According to r²SCAN+rVV10, HgIBr₃ (C2/m) has a L* value of 43, a CIE a* of 3, a yellowness (b*) of -4 and a chroma (C*ab) of 5.